First-principles data

According to DFT (r2SCAN), Ce3Cu4Sn4 in Immm has a DOS at the Fermi level (SOC included) of 0.39 per eV per atom. At the DFT (r2SCAN) level, Al2Ba2Ir in R-3m shows a DOS at the Fermi level (SOC included) of 0.55 per eV per atom.